Calculated properties

According to LC-ωPBE, monoclinic AgInGeTe₂S₂ [C2] (remark: doubtful: it includes the strain energy of another functional's geometry) has a ΔE_mix vs. I4̄ AgInGeS₄ and I4̄ AgInGeTe₄ of 20.33 meV/atom.